Simulation summary

AgCrP$_{2}$S$_{6}$ (space group P2/c), uniaxial strain ε = -2.4% along [001] by rev-vdW-DF2 (remark: not the ground state) → net spin moment 0.30 μB per atom
CeInLi$_{2}$ (space group P4/mmm), P4/mmm configuration, 67% heteroatomic pairs by DFT (PBEsol) → net spin moment 0.29 μB per atom
CdCuF$_{5}$ (space group C2/m) by MS1 → net spin moment 0.28 μB per atom
BaLaMn$_{2}$S$_{5}$ (space group P4/mmm), biaxial ε$_{∥}$ = +1.5%, (001) plane by DFT-LDA → net spin moment 0.74 μB per atom